Calculated properties

When a neutral native nitrogen interstitial (N_i) in beta-Si3N4 (28-atom host supercell, Si-rich regime) is calculated with PBE (remark: doubtful: it includes the strain energy of another functional's geometry), the defect formation energy is 7.27 eV.